DFT results

rhombohedral BaLa$_2$SnO$_6$ (space group R3, #146), -3% strain applied along the [0001] axis; DFT-r2SCAN; average transverse strain 0.668 %
rhombohedral CdSnAsSb (space group R3m, #160), +4.5% strain applied along the [0001] axis; DFT-r2SCAN; average transverse strain -0.630 %
AlB2P3 (space group P3m1), -0.75% uniaxial strain along [0001]; DFT-HSE06; average transverse strain 0.127 %
Hf2SnS2Se4 (space group P3m1), +2% uniaxial strain along [11-20]; r2SCAN+D3(BJ); average transverse strain -0.430 %
Ti6Ga2C (space group P4/mmm), -1% uniaxial strain along [001]; DFT-r2SCAN; average transverse strain 0.275 %
chalcopyrite ZnSnP$_2$ (space group I$\bar{4}$2d, #122), -1.5% strain applied along the [110] axis; DFT-r2SCAN; average transverse strain 0.354 %
ReB2-type RuB$_2$, +1% strain applied along the [0001] axis; DFT-r2SCAN; average transverse strain -0.250 %
tetragonal CaCuO$_2$ (space group P4/mmm, #123), -1.5% strain applied along the [110] axis; DFT-r2SCAN; average transverse strain 0.330 %
tetragonal TiSiC$_2$ (space group P$\bar{4}$m2, #115), -1% strain applied along the [110] axis; DFT-r2SCAN; average transverse strain 0.405 %
tetragonal VRu$_2$Zn (space group P4/mmm, #123), -1% strain applied along the [110] axis; DFT-r2SCAN; average transverse strain 0.340 %
RbPtO6Cl (space group P312), +0.5% uniaxial strain along [0001]; DFT-r2SCAN; average transverse strain -0.026 %
hexagonal ordered W$_{0.25}$Mo$_{0.75}$Se$_2$ (space group P$\bar{6}$m2, #187), +1.5% strain applied along the [11$\bar{2}$0] axis; r2SCAN+D3(BJ); average transverse strain -0.300 %
tetragonal BaAg$_2$Br$_8$ (space group I422, #97), -1% strain applied along the [110] axis; DFT-PBEsol; average transverse strain 0.284 %
trigonal Sn$_3$PtS$_6$Se$_2$ (space group P3m1, #156), +1.2% strain applied along the [11$\bar{2}$0] axis; r2SCAN+D3(BJ); average transverse strain -0.362 %
1T-HfSe2 (space group P-3m1), +0.5% uniaxial strain along [0001]; r2SCAN+D3(BJ); average transverse strain -0.026 %
AlB2-type HfB2 (space group P6/mmm), +1.5% uniaxial strain along [11-20]; DFT-r2SCAN; average transverse strain -0.222 %
omega-Ti, +1.2% strain applied along the [1$\bar{1}$00] axis; DFT-r2SCAN; average transverse strain -0.281 %
NbTi3Sb2P2 (space group P3m1), +1.5% uniaxial strain along [0001]; DFT-r2SCAN; average transverse strain -0.505 %
LiAg2SbS4 (space group I-4), +1% uniaxial strain along [110]; DFT-HSE06; average transverse strain -0.335 %
rhombohedral LiScPb$_2$O$_6$ (space group R3, #146), -0.8% strain applied along the [11$\bar{2}$0] axis; DFT-r2SCAN; average transverse strain 0.260 %
trigonal Ba$_3$SrNb$_2$O$_9$ (space group P$\bar{3}$m1, #164), +3% strain applied along the [11$\bar{2}$0] axis; DFT-r2SCAN; average transverse strain -1.030 %
D022 VNi3 (space group I4/mmm), +0.8% uniaxial strain along [001]; DFT-r2SCAN; average transverse strain -0.279 %
AlN, +1% strain applied along the [0001] axis; DFT-r2SCAN; average transverse strain -0.182 %
hexagonal CsY$_2$TlSe$_4$ (space group P$\bar{6}$m2, #187), -0.5% strain applied along the [0001] axis; DFT-r2SCAN; average transverse strain 0.127 %
tetragonal ordered In$_{0.5}$Ga$_{0.5}$BN$_2$ (space group I$\bar{4}$2m, #121), +0.8% strain applied along the [001] axis; DFT-r2SCAN; average transverse strain -0.247 %
1T-SiTe$_2$ (space group P$\bar{3}$m1, #164), +1% strain applied along the [11$\bar{2}$0] axis; r2SCAN+D3(BJ); average transverse strain -0.390 %
4H-ZnS (space group P63mc), +2.4% uniaxial strain along [11-20]; DFT-r2SCAN; average transverse strain -0.707 %
tetragonal ordered AlAs$_{0.8}$Sb$_{0.2}$ (space group I$\bar{4}$m2, #119), +1% strain applied along the [001] axis; DFT-r2SCAN; average transverse strain -0.314 %
Mg3ZnO4 (space group P3m1), +1% uniaxial strain along [0001]; DFT-r2SCAN; average transverse strain -0.261 %
Al2BAs3 (space group P3m1), +0.5% uniaxial strain along [0001]; DFT-r2SCAN; average transverse strain -0.112 %
hcp Ru (space group P63/mmc), -2% uniaxial strain along [1-100]; DFT-r2SCAN; average transverse strain 0.478 %
trigonal Mg$_3$Sb$_2$ (space group P$\bar{3}$m1, #164), +1% strain applied along the [0001] axis; DFT-r2SCAN; average transverse strain -0.170 %